When the (0001) surface of lithium arsenide in P63/mmc (7.8 Å film) is calculated with PBEsol, the surface energy σ is 0.48 J/m2.
When the (11-20) surface of RuNi2Cu2 in R-3m (8.9 Å film) is calculated with r2SCAN (remark: doubtful: it includes the strain energy of another functional's geometry), the surface energy σ is 2.31 J/m2.
When the (010) surface of Mg2Cd2STe3 in Cm (4.4 Å film) is calculated with HISS (remark: doubtful: it includes the strain energy of another functional's geometry), the surface energy σ is 0.29 J/m2.
When the (100) surface of CaCu2O3 in Pmmn (8.1 Å film) is calculated with PBEsol, the surface energy σ is 0.58 J/m2.
We ran PBEsol on the (11-20) surface of Ru3Rh3Co2 in R-3m (6.6 Å film) and found that its surface energy σ is 2.91 J/m2.
When the (11-20) surface of BaLa2Co in R-3m (4.0 Å film) is calculated with PET-OMat-S (machine-learned potential), the surface energy σ is 0.58 J/m2.
When the (11-20) surface of Y2ScN3 in P-3m1 (10.0 Å film) is calculated with PBEsol, the surface energy σ is 2.29 J/m2.
When the (110) surface of W5Ag2 in C2/m (8.7 Å film) is calculated with r2SCAN+SOC (remark: doubtful: it includes the strain energy of another functional's geometry), the surface energy σ is 2.82 J/m2.
When the (100) surface of LaCoNiP2 in I-4m2 (3.8 Å film) is calculated with r2SCAN+rVV10 (remark: doubtful: it includes the strain energy of another functional's geometry), the surface energy σ is 1.47 J/m2.
When the (010) surface of YSbS3 in P21/m (12.2 Å film) is calculated with HISS (remark: doubtful: it includes the strain energy of another functional's geometry), the surface energy σ is 0.47 J/m2.
We ran r2SCAN+D3(BJ) on the (100) surface of MoRh2 in Pnma (7.1 Å film) and found that its surface energy σ is 3.29 J/m2.
When the (100) surface of Mg8In3 in C2/m (4.8 Å film) is calculated with PBEsol, the surface energy σ is 0.79 J/m2.
We ran PBEsol on the (010) surface of Cs2AgVS4 in Fddd (7.0 Å film) and found that its surface energy σ is 0.19 J/m2.
We ran HSE06 on the (11-20) surface of RbGeVCl6 in P312 (6.5 Å film) (remark: doubtful: it includes the strain energy of another functional's geometry) and found that its surface energy σ is 0.02 J/m2.
We ran HSE06 on the (110) surface of Ti4AgAl5 in P4/mmm (6.0 Å film) (remark: doubtful: it includes the strain energy of another functional's geometry) and found that its surface energy σ is 1.79 J/m2.
We ran PET-OMAD-S+D3(BJ) (machine-learned potential) on the (11-20) surface of MgCd4S2Te3 in R3m (4.4 Å film) and found that its surface energy σ is 0.44 J/m2.
We ran r2SCAN on the (100) surface of Ag4Al7 in C2/m (9.1 Å film) and found that its surface energy σ is 0.90 J/m2.
We ran r2SCAN on the (001) surface of Ni8Al in I4/mmm (5.2 Å film) (remark: doubtful: it includes the strain energy of another functional's geometry) and found that its surface energy σ is 2.51 J/m2.
We ran HSE06 on the (11-20) surface of FrRhF6 in R-3 (4.0 Å film) and found that its surface energy σ is 0.07 J/m2.
We ran r2SCAN on the (110) surface of CuAu5Sn4 in I4 (11.8 Å film) and found that its surface energy σ is 0.52 J/m2.
When the (110) surface of TaV2Fe3 in P4/mmm (9.9 Å film) is calculated with r2SCAN, the surface energy σ is 2.91 J/m2.
When the (10-10) surface of UHg2 in P6/mmm (4.4 Å film) is calculated with LDA, the surface energy σ is 1.22 J/m2.
When the (10-10) surface of Au7Cu2 in P-62m (6.7 Å film) is calculated with BEEF-vdW (remark: doubtful: it includes the strain energy of another functional's geometry), the surface energy σ is 0.92 J/m2.
When the (10-10) surface of Nb2RuCo3 in P63/mmc (12.4 Å film) is calculated with r2SCAN, the surface energy σ is 2.58 J/m2.
When the (010) surface of calcium zirconate in Cmcm (15.5 Å film) is calculated with HSE06, the surface energy σ is 1.60 J/m2.
When the (010) surface of SrSn2Te3 in C2/m (13.7 Å film) is calculated with PBEsol, the surface energy σ is 0.47 J/m2.
We ran TM on the (110) surface of RuWO5 in Amm2 (4.0 Å film) (remark: doubtful: it includes the strain energy of another functional's geometry) and found that its surface energy σ is 1.05 J/m2.
We ran r2SCAN+SOC on the (101) surface of Hf4TaN4 in I4/m (11.4 Å film) (remark: doubtful: it includes the strain energy of another functional's geometry) and found that its surface energy σ is 2.59 J/m2.
When the (10-10) surface of Mg6PtGa2 in P-62m (6.7 Å film) is calculated with PBEsol, the surface energy σ is 0.90 J/m2.
We ran r2SCAN+rVV10 on the (11-20) surface of Zr2NiP2 in P63/mmc (3.7 Å film) and found that its surface energy σ is 2.12 J/m2.
When the (10-10) surface of Cs2CaCdI6 in P-3m1 (21.4 Å film) is calculated with PBEsol, the surface energy σ is 0.06 J/m2.
We ran TM on the (10-10) surface of Ta2NbP3 in R32 (9.9 Å film) (remark: doubtful: it includes the strain energy of another functional's geometry) and found that its surface energy σ is 2.88 J/m2.